Within DFT (r2SCAN), CFLa2 in R-3m, rhombohedral is found to have a unscreened plasma energy of free electrons of 4.29 eV, a least unscreened plasma energy over polarisations of 3.81 eV, a lowest plasmon of 10.09 eV, a sunlight absorbed by an opaque piece of 59 %, a daylight through a 10 nm film of 62 % and a width of hyperbolic range of 0.00 eV.

PtAuSn2 in Pmmn was studied in DFT (r2SCAN), where its unscreened plasma energy of free electrons equals 5.29 eV, its least unscreened plasma energy over polarisations equals 4.21 eV, its lowest plasmon equals 11.50 eV, its plasmonic quality −ε1/ε2 at 633 nm equals 0.24, its sunlight absorbed by an opaque piece equals 36 % and its daylight through a 10 nm film equals 22 %.

Al9Cu3Mg in C2/m, monoclinic was studied in DFT (r2SCAN), where its unscreened plasma energy of free electrons equals 5.81 eV, its least unscreened plasma energy over polarisations equals 5.04 eV, its lowest plasmon equals 15.63 eV, its plasmonic quality −ε1/ε2 at 633 nm equals 0.94, its sunlight absorbed by an opaque piece equals 19 % and its daylight through a 10 nm film equals 10 %.

Ga2Mg7Zn2 in C2/m, monoclinic was studied in DFT (r2SCAN), where its unscreened plasma energy of free electrons equals 5.99 eV, its least unscreened plasma energy over polarisations equals 5.47 eV, its lowest plasmon equals 12.13 eV, its plasmonic quality −ε1/ε2 at 633 nm equals 1.4, its sunlight absorbed by an opaque piece equals 17 % and its daylight through a 10 nm film equals 15 %.

Within DFT (r2SCAN), Ag4Au4Pd3 in Immm, orthorhombic is found to have a unscreened plasma energy of free electrons of 6.54 eV, a least unscreened plasma energy over polarisations of 6.14 eV, a plasmonic quality −ε1/ε2 at 633 nm of 0.63, a sunlight absorbed by an opaque piece of 32 %, a daylight through a 10 nm film of 34 % and a width of hyperbolic range of 0.00 eV.

Cu5GaPt2 in Pbam, orthorhombic was studied in DFT (r2SCAN), where its unscreened plasma energy of free electrons equals 5.43 eV, its least unscreened plasma energy over polarisations equals 5.16 eV, its plasmonic quality −ε1/ε2 at 633 nm equals 0.69, its sunlight absorbed by an opaque piece equals 31 %, its daylight through a 10 nm film equals 28 % and its width of hyperbolic range equals 0.00 eV.

Ca3Ni2Sn3 in Cmcm was studied in DFT (r2SCAN), where its unscreened plasma energy of free electrons equals 3.37 eV, its least unscreened plasma energy over polarisations equals 2.68 eV, its lowest plasmon equals 12.96 eV, its sunlight absorbed by an opaque piece equals 47 %, its daylight through a 10 nm film equals 31 % and its width of hyperbolic range equals 0.00 eV.

Within DFT (r2SCAN), SrPdSi in P213 is found to have a unscreened plasma energy of free electrons of 2.56 eV, a lowest plasmon of 12.19 eV, a sunlight absorbed by an opaque piece of 47 %, a daylight through a 10 nm film of 25 % and a mean interband ε2 from 800 to 2500 nm of 28.

Within DFT (r2SCAN), MnP-type IrSi in Pnma is found to have a unscreened plasma energy of free electrons of 3.80 eV, a least unscreened plasma energy over polarisations of 1.85 eV, a lowest plasmon of 23.51 eV, a sunlight absorbed by an opaque piece of 58 %, a daylight through a 10 nm film of 39 % and a width of hyperbolic range of 0.58 eV.

Within DFT (r2SCAN), Ag4Au3Zn4 in Imm2 is found to have a unscreened plasma energy of free electrons of 7.21 eV, a least unscreened plasma energy over polarisations of 6.38 eV, a plasmonic quality −ε1/ε2 at 633 nm of 1.5, a sunlight absorbed by an opaque piece of 20 %, a daylight through a 10 nm film of 29 % and a width of hyperbolic range of 0.00 eV.

P2SbTe3Y6 in C2/m, monoclinic was studied in r²SCAN+rVV10, where its unscreened plasma energy of free electrons equals 2.66 eV, its least unscreened plasma energy over polarisations equals 2.11 eV, its lowest plasmon equals 16.00 eV, its sunlight absorbed by an opaque piece equals 62 %, its daylight through a 10 nm film equals 53 % and its width of hyperbolic range equals 0.30 eV.

Within DFT (r2SCAN), AuGe2Pd7 in I4/mmm, tetragonal is found to have a unscreened plasma energy of free electrons of 5.03 eV, a least unscreened plasma energy over polarisations of 4.65 eV, a plasmonic quality −ε1/ε2 at 633 nm of 0.42, a sunlight absorbed by an opaque piece of 37 %, a daylight through a 10 nm film of 31 % and a width of hyperbolic range of 0.00 eV.

Within DFT (r2SCAN), CaAuAl in Pnma is found to have a unscreened plasma energy of free electrons of 4.03 eV, a least unscreened plasma energy over polarisations of 3.45 eV, a lowest plasmon of 12.63 eV, a plasmonic quality −ε1/ε2 at 633 nm of 0.30, a sunlight absorbed by an opaque piece of 37 % and a daylight through a 10 nm film of 31 %.

Within DFT (r2SCAN), SrCu2Si in R-3m is found to have a unscreened plasma energy of free electrons of 5.12 eV, a least unscreened plasma energy over polarisations of 3.32 eV, a lowest plasmon of 2.67 eV, a width of clear window above plasmon of 0.00 eV, a plasmonic quality −ε1/ε2 at 633 nm of 0.27 and a sunlight absorbed by an opaque piece of 43 %.

Within DFT (r2SCAN), NbSb2Ti5 in P-4m2, tetragonal is found to have a unscreened plasma energy of free electrons of 2.47 eV, a lowest plasmon of 18.16 eV, a plasmonic quality −ε1/ε2 at 633 nm of 0.08, a sunlight absorbed by an opaque piece of 42 %, a daylight through a 10 nm film of 22 % and a width of hyperbolic range of 0.00 eV.

Al4AuIrY2 in Amm2, orthorhombic was studied in DFT (r2SCAN), where its unscreened plasma energy of free electrons equals 3.74 eV, its least unscreened plasma energy over polarisations equals 2.55 eV, its lowest plasmon equals 15.29 eV, its plasmonic quality −ε1/ε2 at 633 nm equals 0.03, its sunlight absorbed by an opaque piece equals 46 % and its daylight through a 10 nm film equals 24 %.